Computed values

Formula; Space group; Case; Functional; Remark; Result
TcReAg₂O₈; I4̄; V_Ag⁰ (site 1 of 2), 24-atom simulation cell; RPBE; -; "computed width of the largest electronic gap close to EF 1.991 eV; computed ε(lowest unoccupied) − ε(highest occupied) 0.000 eV"
Pb₃SnCs₄Cl₁₂; Im3̄m; -; PBE+D3(BJ); doubtful: it includes the strain energy of another functional's geometry; ΔEf -1.76 eV per atom
TiSiC2; P3m1; neutral C vacancy (site 1 of 8), 48-atom cell; LAK; -; "net spin magnetic moment per cell 2 μB; maximum spin magnetic moment on a single atom 0.302 μB"
SnMn₂W; Fm3̄m; Ti_W, 25% Ti substitution; PBEsol; doubtful; average DOS within approximately ±0.4 eV of the Fermi level 0.677 states/eV per atom
(100)-oriented Co₂TaTiSi₂ surface; Pmn2₁; 3.6 Å thick film; PBE; -; average DOS within approximately ±0.2 eV of the Fermi level 0.953 states/eV per atom
Si2CGe; R3m; (11-20) surface, 6.7 Å film; r2SCAN; -; electron work function 4.66 eV
(100)-oriented In₃P₂As surface; Imm2; 6.3 Å thick film; CHGNet 0.3.0 (machine-learned potential); -; surface formation energy 0.19 J m-2
niobyl arsenate; P4/nmm; -; LDA; -; "computed width of the largest electronic gap close to EF 3.426 eV; computed ε(lowest unoccupied) − ε(highest occupied) 3.426 eV"
(101̄0)-oriented α-hafnium metal surface; -; 13.9 Å thick film; PBE; -; average DOS within approximately ±0.2 eV of the Fermi level 1.186 states/eV per atom
PdCo₂Fe; P4mm; -; PBE; without LO-TO splitting; maximum zone-center phonon frequency (no LO-TO splitting) 266 1/cm
CoFe₂; Fmmm; -; EAM (force field); -; average volume per atom 11.5 Å^3/atom
arsenolamprite (arsenic); -; isolated sheet, N = 5 layers; rev-vdW-DF2; doubtful: the k-mesh, or the interpolation on it, may be too coarse; cleavage energy Ecl 0.51 J m-2
ScSbSe₂Te; R3m; isolated sheet, 1 ML; PBE+D3(BJ); -; ΔEf -0.82 eV per atom
W₂GeSi₃; Amm2; Ge_Si⁰ (next to 3 Ge, 2 Si and 5 W), 36-atom simulation cell; PBE; -; average DOS within approximately ±0.4 eV of the Fermi level 0.179 states/eV per atom
(010)-oriented Si₂GeN₄ surface; P2₁/m; 4.4 Å thick film; LDA; -; "mean nearest-neighbor separation 1.687 Å; film thickness t from the outermost nuclear positions 3.622 Å; closest atom–atom distance 1.604 Å"
TiMoCoAu; P4mm; (110) surface, 4.5 Å film; PBEsol; -; average DOS within approximately ±0.2 eV of the Fermi level 1.289 states/eV per atom
CdBeSi₂P₄; I4̄; -; WC; -; "computed width of the largest electronic gap close to EF 1.281 eV; computed ε(lowest unoccupied) − ε(highest occupied) 1.281 eV"
(112̄0)-oriented CuAgLa₂Si₂ surface; P6̄m2; 8.5 Å thick film; RPBE; -; average DOS within approximately ±0.2 eV of the Fermi level 0.581 states/eV per atom
Ta₄CN; P3̄m1; N_C⁰, 24-atom cell, μi = μi(pure element); r2SCAN; doubtful: it includes the strain energy of another functional's geometry; energy of formation -0.67 eV
Ti₂Zr₂HfN₅; C2/m; -; PW91; -; average DOS within approximately ±0.4 eV of the Fermi level 0.374 states/eV per atom
InBi; F-43m; (110) surface, 4.8 Å film; PBE; -; conduction band minimum below the vacuum level 3.68 eV
nickel trialuminide; R3̄m; -; PBE; doubtful; mean Fermi velocity ⟨vF⟩ 5.920 10⁵ m/s
AlGa₃S₆; R3; Pb_Ga (site 2 of 3), 1 out of 9; HSE06+D3(BJ); -; "computed ε(lowest unoccupied) − ε(highest occupied) 0.100 eV; maximum spin magnetic moment on a single atom 0.169 μB"
Ni₂PAsS₂; P2₁; -; PBE; -; "lattice parameter a 5.629 Å; cell length b 5.632 Å; c 5.636 Å; calculated density 5.342 g/cm^3; mean nearest-neighbor separation 2.262 Å; interaxial angle β in the conventional cell 90.20 deg"
(100)-oriented NiPdGe₂ surface; Pmn2₁; 5.2 Å thick film; PBEsol; -; electron work function 4.47 eV
(0001)-oriented GaRu₃ surface; P6₃/mmc; 4.3 Å thick film; LDA; -; average DOS within approximately ±0.2 eV of the Fermi level 1.165 states/eV per atom
(110)-oriented Mg₂Li₃ surface; C2/m; 9.1 Å thick film; PBEsol+D3(BJ); -; electron work function 3.25 eV
PtSnS₂Se₂; P3m1; As_Se (site 1 of 4), 1 out of 12; PBE+D3(BJ); -; energy of substitution 0.66 eV
(100)-oriented NbVSe₄ surface; Cmmm; 8.7 Å thick film; PBEsol; -; "mean nearest-neighbor separation 2.427 Å; film thickness t from the outermost nuclear positions 8.372 Å; closest atom–atom distance 2.347 Å"
ZrTiSi4; Amm2; neutral Si vacancy (site 3 of 4), 54-atom cell, from the pure elements; PBEsol; -; energy of formation 1.59 eV
Ge₄TeS₃; Pm3̄m; -; PBE; -; "G_VRH 44.47 GPa; E_Hill 106.5 GPa; maximum zone-centre phonon frequency ω_max of the modelled cell 148.7 1/cm; Poisson's ratio (Hill) 0.197; polycrystalline longitudinal elastic wave velocity vl 4.949 km/s; vt (polycrystal) 3.039 km/s"
InGa2Al3P6; Cm; -; PBEsol; -; "Vickers hardness (empirical model) 6.812 GPa; polycrystalline longitudinal elastic wave velocity vl 6.461 km/s; vt (polycrystal) 3.631 km/s; elastic-constant Debye temperature TD 435.5 K"